Simulation summary

[r²SCAN] Co5Zr4Hf in P4/mmm, tetragonal: volume = 16.4 Å³/atom
[r2SCAN+rVV10] PuAgBr5 in C2/c, monoclinic: volume = 32.7 Å³/atom
[r²SCAN] Al3Np in Pm-3m, cubic: volume = 19.4 Å³/atom
[r2SCAN+rVV10] BaAs2Se4 in Cc, monoclinic: volume = 28.6 Å³/atom